## initially clean Al(110) with 13.3 F atoms added per nm², recoil ejection of AlF from the surface, kick along the outward normal to the group AlF as a whole with ligands that it shared with its neighbours, which has 1 Al-Al, 5 Al-F and 1 F-Al bonds to the surface and whose Al lies 2.37 Å below the highest atom, 0.90 nm² cell at 0 K, one trajectory after a recoil of 12.36 eV
r2SCAN molecular dynamics results
maximum retarding force on the recoiling AlF fragment: 6.95 eV/Å
height gain of the AlF at peak restoring force: 0.71 Å
angle between the AlF velocity and the surface normal at the moment of escape: 23 deg
lateral KE of the ejected AlF as it comes clear: 0.13 eV
rovibrational kinetic energy of AlF as it clears the surface: 0.07 eV
instantaneous kinetic energy of the substrate atoms as the AlF breaks clear: 2.75 eV